At the r²SCAN+D3(BJ) level, H_i⁰ in SnCdS2 (P4/mmm) (32-atom supercell) shows a D(E) averaged from about 0.4 eV below to about 0.4 eV above EF of 0.121 states/eV per atom.